Calculated properties

A neutral titanium-on-aluminum antisite (site 2 of 2) in Al4TiGeO10 (Amm2, orthorhombic) (48 atoms per supercell) was studied in DFT-HSE06, where its mean outward shift of the defect site's first shell of neighbours equals 0.097 Å and its largest shift of a host atom equals 0.136 Å.